crystal & case & functional & remark & enthalpy relative to the separated reactants at 298 K [kJ mol⁻¹] \\
\hline
encounter complex of NbCl$_5$ and SiHCl preceding the gas-phase insertion that yields Nb(SiHCl$_2$)Cl$_4$ & 2S+1 = 1 & PBE0-D3(BJ)//ωB97X-D3(BJ) & not checked against measurements & -113.9 \\